Calculated properties

compound  symmetry  system  method  mean outward shift of the defect site's first shell of neighbours [Å]  largest shift of a host atom [Å]
Ti2P  P-62m  neutral P vacancy (site 2 of 2), 27-atom cell  DFT-PBE  -0.091  0.226
In4PSb3  No. 25  neutral In vacancy defect (VIn) (next to 1 P and 3 Sb), calculated in a cell of 32 atoms  DFT-r2SCAN  -0.368  0.488
zinc-blende aluminum phosphide  -  neutral P on the Al site (PAl), calculated in a cell of 54 atoms  DFT-PBEsol  -0.036  0.036
W2Mo2Se7Te  No. 156  neutral Mo vacancy defect (VMo) (next to 6 Se), calculated in a cell of 36 atoms  PBE+D3(BJ)  -0.018  0.051
Fe3Si  Fm-3m  neutral Fe vacancy (next to 8 Fe), 32-atom cell  DFT (LDA)  0.000  0.032
B1 sodium fluoride  -  neutral Na vacancy defect (VNa), calculated in a cell of 32 atoms  DFT-PBEsol  0.126  0.126
Mg3Sb2  P-3m1  neutral Mg vacancy (6-fold site), 45-atom cell  DFT-r2SCAN  0.013  0.104
stannite copper cadmium tin selenide  -  neutral Se vacancy defect (VSe), calculated in a cell of 32 atoms  DFT-PBEsol  0.427  1.062
rock-salt lead telluride  -  neutral Te vacancy defect (VTe), calculated in a cell of 32 atoms  DFT-r2SCAN  -0.147  0.535
ZrSe3 (zirconium triselenide)  No. 11  neutral Zr vacancy defect (VZr), calculated in a cell of 32 atoms  PBE+D3(BJ)  -0.015  0.456
TiSn2S4Se2  P-3m1  neutral Ti vacancy, 36-atom cell  PBE+D3(BJ)  0.041  0.122
AlGa2As3  No. 8  neutral As vacancy defect (VAs) (next to 2 Al and 2 Ga), calculated in a cell of 36 atoms  DFT-r2SCAN  -0.230  0.372
orthorhombic palladium diselenide  No. 61  neutral Pd on the Se site (PdSe), calculated in a cell of 24 atoms  rVV10  0.034  0.159
ZrTiInC  No. 187  neutral In vacancy defect (VIn) (next to 6 In and 6 Zr), calculated in a cell of 32 atoms  DFT-PBEsol  -0.005  0.021
TiMoN2  No. 187  neutral Mo on the Ti site (MoTi), calculated in a cell of 36 atoms  DFT-PBE  -0.004  0.025
GeSi2  C2/m  neutral Si vacancy (next to 2 Ge and 2 Si), under -3% of biaxial strain in the (001) plane ({311} on the underlying cubic axes), 36-atom cell  DFT-PBEsol  -0.374  0.629